Ni(acac) adsorbed on Ni/Si-terminated NiSi(111), acac: acetylacetonate | rev-vdW-DF2 | shortest bond from adsorbate Ni to surface Si 2.28 Å | shortest bond from adsorbate Ni to surface Ni 2.60 Å | shortest bond from adsorbate C to surface Si 1.98 Å | shortest bond from adsorbate O to surface Si 1.69 Å | longest C-C bond length within the adsorbate 1.54 Å | longest C-O bond length within the adsorbate 1.45 Å